Calculated properties

Task: estimate the r²SCAN result for trigonal Sr$_{2}$ZnCoO$_{2}$S$_{2}$ (P3m1).
Answer: net spin moment 0.00 Bohr magnetons per atom

Q: What does r²SCAN give for Zr5Ga6 (Cmmm)?
A: The imaginary part of the dielectric constant due to interband transitions at 3 eV is 12 and the imaginary part of the dielectric constant due to interband transitions at 5 eV is 11.

Q: What does r²SCAN give for tetragonal Pd$_{6}$PtZn$_{2}$ (P4$_{2}$/mnm)?
A: The net spin magnetic moment including spin–orbit interaction is 0.58 μB per formula unit.

Task: estimate the r2SCAN + SOC result for triclinic C$_{14}$H$_{32}$Gd$_{2}$O$_{28}$ (P-1).
Answer: spin magnetization 0.25 T

Q: What does r2SCAN+rVV10 give for Tl3La2UTe6 (C2/m)?
A: The net spin moment is 0.00 Bohr magnetons per atom.

Q: What does r2SCAN+rVV10 give for tetragonal YAuBi$_{2}$ (P4/nmm)?
A: The nearest-neighbour Au–Bi distance is 2.97 Å, the nearest-neighbour Y–Au distance is 3.22 Å and the Bi–Bi nearest-neighbor distance is 3.24 Å.

Q: What does r²SCAN give for triclinic CaAgF$_{5}$ (P-1)?
A: The maximum spin moment within an atomic sphere is 0.97 μB.

Task: estimate the r²SCAN result for W2As3 (C2/m).
Answer: R(450 nm) 44 %, R(550 nm) 44 %, R(633 nm) 44 % and R(650 nm) 45 %